First-principles data

osbornite (NTi), Se_N, 1 in 16; PBE; electronic density of states near the Fermi level (within about 0.4 eV) 0.422 states/eV per atom
AlInO3 (#194); PBEsol; a-axis lattice constant 3.254 Å; lattice parameter c 11.90 Å; crystallographic density Dx 5.777 g cm⁻³; mean nearest-neighbour (NN) spacing 1.940 Å; minimum interatomic distance 1.879 Å